r2SCAN run on CuMgHg2GaTe5 [C2], (10-1) surface finished: surface energy = 0.25 J m-2
r2SCAN run on GaTiTaO6 [P42nm] finished: total magnetic moment per atom = 0.00 Bohr magnetons per atom
HSE06 run on SrCaPbZr3O9 [Pnma] finished: calculated smallest direct gap = 4.69 eV
r2SCAN run on NaHoF4 [C2] finished: V/N = 13.0 Å³/atom
PBEsol, from the optical spectrum run on Y4BiTe3 [Pm-3m], wavelength: 633, thickness: 10 finished: free-carrier plasma frequency ωp = 4.83 eV
HSE06 run on Zn(C2H3O2)2·2H2O [C2/c] finished: calculated band-gap energy = 7.00 eV
r2SCAN run on ScAsO3 [R-3] finished: V/N = 15.3 Å³/atom
r²SCAN+rVV10 run on wurtzite AlSb, temperature: 300 finished: κL along c at 300 K (r2SCAN-BTE) = 44.30 W m-1 K-1 [measured: AlSb (cubic, F-43m): thermal conductivity 0.57 W/(cm K) (300 K)]
r2SCAN run on KPdF5 [P212121] finished: total magnetic moment per atom = 0.00 Bohr magnetons per atom
r²SCAN+rVV10 run on InSi2P [Pmn21] finished: total (electronic + ionic) dielectric constant = 12.4
r2SCAN run on Ba3PbS4 [Pm-3m] finished: electronic part of the relative permittivity at the r²SCAN level = 6.36
r²SCAN+rVV10 run on K2MnV2O7 [P42/mnm], (001) facet (remark: may be polar) finished: surface energy = 0.98 J m-2